Simulation summary

V6Sn2C [P-62m] was studied in r²SCAN with spin–orbit coupling, where its MAE per unit volume equals 0.20 MJ/m³ and its magnetic anisotropy energy (MAE) equals 0.028 meV per magnetic atom.

The Nb(Hf) defect in HfSnSi2O7 [C2] was studied in r²SCAN with HSE06 band edges, where its E_CBM - E(+1/0) equals 1.90 eV and its E_CBM - E(0/-1) equals 1.21 eV.

Within hybrid DFT (HSE06), Na2YCdF8 [Pmmm] is found to have a calculated band gap of 0.11 eV.

Ag2CuPTe4 [I-4] was studied in GW (G0W0 from HSE06), where its calculated smallest valence-to-conduction band separation at the same k-point equals 0.71 eV.